Simulation summary

Crystal  Case  Functional  Remark  Result
gaseous CoCp(PMe3)  name: (cyclopentadienyl)(trimethylphosphine)cobalt  G0W0@ωB97X-D3(BJ)//ωB97X-D3(BJ)  not checked against measurements  ionization energy of occupied level 1, counted from the highest, degenerate levels grouped 6.1 eV; ionization energy of occupied level 2, counted from the highest, degenerate levels grouped 6.3 eV; ionization energy of occupied level 3, counted from the highest, degenerate levels grouped 6.6 eV; ionization energy of occupied level 4, counted from the highest, degenerate levels grouped 6.8 eV; ionization energy of occupied level 5, counted from the highest, degenerate levels grouped 6.8 eV; ionization energy of occupied level 6, counted from the highest, degenerate levels grouped 7.7 eV
a-SiO2 with OH (reconstructed), OH → Cl at 0.7 nm⁻²  recoil ejection of Cl from the surface, chlorine at a depth of 0.81 Å from the slab's highest atom, attached through 1 Cl–Si bond, recoiling perpendicularly outward, 0 K, 1.45 nm² cell  r2SCAN molecular dynamics  not checked against measurements; a learned potential made the glass; from the kinematics of one elastic head-on hit from behind, so not a sputtering threshold  minimum incident He ion energy to reach the recoil threshold 17.0 eV; minimum incident Ne ion energy to reach the recoil threshold 6.70 eV; minimum incident Ar ion energy to reach the recoil threshold 6.22 eV; minimum incident Kr ion energy to reach the recoil threshold 7.41 eV; minimum incident Xe ion energy to reach the recoil threshold 9.25 eV; electron energy Ee required to produce the threshold recoil in a head-on elastic collision 91.8 keV
Cl on O's site in amorphous Ga-Zn oxide (Ga:Zn = 2:1)  at an O site originally bonded to Ga at 1.87 Å, Ga at 1.90 Å, Ga at 1.94 Å  HISS  a learned potential made the glass; not checked against measurements; one site in one model  Fermi level, counted upwards from the conduction band minimum, at which the ion takes two electrons and parts into a neutral O vacancy and a distant ion (charge +1) -0.31 eV
dissociation of Ir(CH2CHCH2)(CO)3* into Ir(CO)3* and CH2CHCH2* on the Ir(211) surface precovered with CH2CHCH2 at 2.2 nm⁻²  slab cell with a surface area of 1.82 nm²  harmonic transition-state theory on RPBE//rev-vdW-DF2  only an estimate, as no saddle converged; may be too fast, as any rise to the separated fragments isn't counted  log10 γ (reaction probability per gas-phase collision with the surface, no blocking by the layer, 300 °C) -5.3